amorphous Al46Si40Ta14 oxynitride with 13% N / hybrid DFT (HSE06) (remark: a learned potential made the glass) / calculated band gap including tail states: 4.287 eV
non-crystalline Si0.39Ta0.38Al0.17Y0.06O1.587N0.325 / DFT (r2SCAN) (remark: a learned potential made the glass) / calculated band gap including tail states: 3.056 eV
amorphous Si47Y45La8 oxide / hybrid DFT (HSE06) (remark: a learned potential made the glass) / calculated band gap including tail states: 5.630 eV
non-crystalline Al0.51Si0.49O0.984N0.507 / hybrid DFT (HSE06) (remark: a learned potential made the glass) / calculated band gap including tail states: 4.534 eV
non-crystalline Si0.67Sr0.16Ta0.1Ti0.07O1.305N0.39 / hybrid DFT (HSE06) (remark: a learned potential made the glass) / calculated band gap including tail states: 3.947 eV
non-crystalline Si0.82Mg0.18O0.948N0.581 / hybrid DFT (HSE06) (remark: a learned potential made the glass) / calculated band gap including tail states: 4.354 eV
non-crystalline 82.7SiO2–11.7Y2O3–5.6TiO2 (mol%) / hybrid DFT (HSE06) (remark: a learned potential made the glass) / calculated band gap including tail states: 5.064 eV
non-crystalline Si0.63Y0.19Mg0.18O0.936N0.526 / hybrid DFT (HSE06) (remark: a learned potential made the glass) / calculated band gap including tail states: 4.463 eV
non-crystalline Si0.48Y0.41La0.11O1.331N0.273 / DFT (r2SCAN) (remark: a learned potential made the glass) / calculated band gap including tail states: 3.607 eV
amorphous Al49Y42Si9 oxide / DFT (r2SCAN) (remark: a learned potential made the glass) / calculated band gap including tail states: 4.280 eV
amorphous Si80Mg20 oxide / hybrid DFT (HSE06) (remark: a learned potential made the glass) / calculated band gap including tail states: 5.601 eV
amorphous Si59Al36Ti5 oxide / hybrid DFT (HSE06) (remark: a learned potential made the glass) / calculated band gap including tail states: 4.861 eV
non-crystalline Si0.69Al0.31O0.981N0.576 / hybrid DFT (HSE06) (remark: a learned potential made the glass) / calculated band gap including tail states: 4.686 eV
non-crystalline Hf16.67Si16.67O66.67 / DFT (r2SCAN) (remark: a learned potential made the glass) / calculated band gap including tail states: 4.77 eV
non-crystalline Si0.6Al0.32Y0.08O1.543N0.171 / hybrid DFT (HSE06) (remark: a learned potential made the glass) / calculated band gap including tail states: 4.625 eV
non-crystalline Si0.56Mg0.44O0.95N0.407 / hybrid DFT (HSE06) (remark: a learned potential made the glass) / calculated band gap including tail states: 4.173 eV